{"compound": "Au₂Mg₂Sb", "space_group": "P4/mbm", "method": "r2SCAN", "average volume per atom [Å3/atom]": 19.8}
{"compound": "Au₅GeSr₂", "space_group": "I4mm", "method": "r2SCAN", "average volume per atom [Å3/atom]": 25.4}
{"compound": "NaLiFeI5", "space_group": "C2/c", "method": "r²SCAN+U+rVV10", "average volume per atom [Å3/atom]": 36.8}
{"compound": "Ba₄O₁₂Pu₃Y", "space_group": "P1̄", "method": "r²SCAN+U", "average volume per atom [Å3/atom]": 16.7}
{"compound": "C8H12FeN2O4S", "space_group": "Pmc21", "method": "r²SCAN+rVV10", "average volume per atom [Å3/atom]": 9.0}
{"compound": "CuHgKS₂", "space_group": "P2/c", "method": "r²SCAN+rVV10", "average volume per atom [Å3/atom]": 24.3}
{"compound": "MnSn₂Te₃", "space_group": "Pnma", "method": "r²SCAN+rVV10", "average volume per atom [Å3/atom]": 32.0}
{"compound": "F₆Rb₃Yb", "space_group": "P2₁/c", "method": "r2SCAN", "average volume per atom [Å3/atom]": 20.5}